{"compound": "Na2AuH3", "space_group": "No. 166", "method": "r²SCAN", "calculated band gap Eg [eV]": 2.02}
{"compound": "MgZnS2", "space_group": "No. 26", "method": "r²SCAN", "calculated band gap Eg [eV]": 3.31}